Calculated properties

Within HSE06 ΔSCF on r2SCAN+rVV10 geometries, a B atom (bonded to 3 Cl, and to O of the surface) of intact adsorbed BCl3 on clean amorphous Al2O3 surface (surface coverage 0.90 nm⁻²) (remark: not checked against measurements; one small patch, and a learned potential made the glass; at best metastable, as a reacted form is lower; a bond of the surface opens) is found to have a XPS chemical shift of B 1s vs. B bonded to 3 Cl in BCl3(g) of -0.85 eV.
Within DD-PBE0 on HSE06 geometries, the Ti_Al-Hf_Al complex in AlN (charge 0, spin 1, about C1 symmetry, nucleus: Al with 4 N at 1.82 to 1.90 Å, 3.23 Å from the atom with the most spin) (remark: the isotropic part lacks core polarization) is found to have a ²⁷Al isotropic hyperfine coupling constant of 21.5 MHz and a b(²⁷Al) = (A_∥ − A_iso)/2 of 1.30 MHz.
Within r2SCAN molecular dynamics, one impact of a neutral 50 eV Ar atom on amorphous SiO2 with Si-CH3 at a density of 4.1 nm⁻² (incident along the normal, on a line that passes 0.98 Å from H 1.2 Å above the top and 1.54 Å from H 1.4 Å above the top, slab at 0 K) (remark: not checked against measurements; the slab is thin for this impact; one trajectory, not a mean; a learned potential made the glass) is found to have an exit angle of the transmitted Ar (from the normal) of 19 degrees and a scattering angle of the transmitted Ar (from its incident direction) of 19 degrees.
The reaction Si-C + H2S → Si-SH + H-C of one molecule with one Si-C bond in SiOCN (amorphous, 11 at% H, model formula Si40O40N18C10H14) (site picked for a low transition state and a low product: 1.98 Å bond, attacked Si coordinated by 2 O, 1 N and 1 C, leaving C coordinated by 2 H and 2 Si at 97°, 109°, 140° to the bond) was studied in r2SCAN+rVV10 (remark: the glass is a bond-switching model; includes a lasting rearrangement of the glass), where its ZPE correction to the energy of the reactant complex (relative to the isolated molecule and pristine glass) equals 0.06 eV, its ΔE_ZPE at the TS (vs. free gas + empty glass) equals -0.04 eV and its ΔZPE of reaction (vs. free molecule + bare glass) equals 0.17 eV.